Simulation summary

compound; symmetry; case; method; remark; formation energy E_f [eV]
T2-Ta5B2Si; I4/mcm; neutral B interstitial, 32-atom cell, from the pure elements; r2SCAN meta-GGA; -; 2.1
Sc2Se3; No. 163; neutral O_i, 40-atom simulation cell, Se-rich chemical potentials; DFT (PBEsol); -; -1.7
Pt5PdSe12; No. 12; neutral Pt_i, 36 atoms per supercell, pure elements as reference; SevenNet-0 (machine-learned potential); doubtful: it includes the strain energy of another functional's geometry; -0.2
La2Zn2In; No. 127; neutral La_In, 30 atoms per supercell, pure elements as reference; HSE06 hybrid DFT; doubtful: it includes the strain energy of another functional's geometry; 1.7
Y6BiP2Te3; P-1; neutral Y vacancy (next to 1 Bi, 2 P and 3 Te), 36-atom cell, from the pure elements; DFT (PBEsol); -; 3.0
CrTe2I; C2/m; neutral I-on-Te antisite (next to 1 Cr and 2 Te), 24-atom cell, from the pure elements; rVV10; -; -0.1
WIr3; No. 221; neutral O_i, 32-atom simulation cell, W-rich chemical potentials; DFT-LDA; doubtful: it includes the strain energy of another functional's geometry; 0.8
BaMg5Ga2; No. 71; neutral v_Mg (9-fold site), 32 atoms per supercell, pure elements as reference; SCAN; doubtful: it includes the strain energy of another functional's geometry; 1.4
YPd6Cu6; No. 12; neutral Pd_Cu (site 2 of 2), 26 atoms per supercell, pure elements as reference; r2SCAN+D3(BJ); -; 0.2
PbBi2S4; No. 166; neutral v_Bi, 28 atoms per supercell, pure elements as reference; rVV10; -; 3.8
HgZn5Te6; No. 146; neutral v_Te (site 1 of 4), 24 atoms per supercell, pure elements as reference; r2SCAN meta-GGA; -; 1.8
ordered CdS0.25Se0.75; No. 6; neutral v_Se (site 6 of 6), 32 atoms per supercell, pure elements as reference; r2SCAN meta-GGA; -; 3.1
ordered Hf0.25Zr0.5Ti0.25S2; No. 8; neutral v_S (site 6 of 8), 24 atoms per supercell, pure elements as reference; rVV10; -; 3.8
Rb2PtAs2; No. 15; neutral Li_i, 30 atoms per supercell, pure elements as reference; r2SCAN+D3(BJ); doubtful: it includes the strain energy of another functional's geometry; 0.0
LaY3As4; No. 65; neutral v_Y (site 1 of 2), 48 atoms per supercell, pure elements as reference; HSE06 hybrid DFT; doubtful: it includes the strain energy of another functional's geometry; 7.5
SrAuSbSe3; No. 11; neutral v_Sb, 24 atoms per supercell, pure elements as reference; DFT (PBEsol); -; 2.4